Calculated properties

r2SCAN+rVV10 gives KSnN (potassium tin nitride) (P63mc, #186) a net magnetic moment μ of 0.00 Bohr magnetons per atom.
r2SCAN+rVV10 predicts that CsCuCdI6 (cesium copper cadmium iodide) (P2, #3) has a net magnetic moment μ of 0.00 Bohr magnetons per atom.
r²SCAN predicts that Sr2PtTiO6 (I4/m) has a net magnetic moment μ of 0.00 Bohr magnetons per atom.
r²SCAN predicts that ReAlSi (rhenium aluminum silicide) (P4/nmm, #129) has a net magnetic moment μ of 0.00 Bohr magnetons per atom.
r²SCAN predicts that AlTa2N3 (aluminum tantalum nitride) (P63/mmc, #194) has a net magnetic moment μ of 0.00 Bohr magnetons per atom.
r²SCAN gives intermetallic MgCuSn (P42/mmc, #131) a net magnetic moment μ of 0.00 Bohr magnetons per atom.
HSE gives Li3Sb (trilithium antimonide) (Fm-3m, #225) a net magnetic moment μ of 0.00 Bohr magnetons per atom.
r2SCAN+rVV10 gives Sc2Ta4O2Se11 (C2/m, #12) a net magnetic moment μ of 0.00 Bohr magnetons per atom.